Simulation summary

crystal	space group	functional	calculated band gap narrowing due to unoccupied surface states [eV]	calculated extent of occupied surface states into the band gap [eV]	calculated total in-gap energy width of surface states [eV]
K3BS3	P21/c	a search for surface states (r2SCAN+rVV10)	0.00	0.07	0.07
Y₂O₂Se	P-3m1, No. 164	a search for surface states (r2SCAN)	0.00	0.17	0.17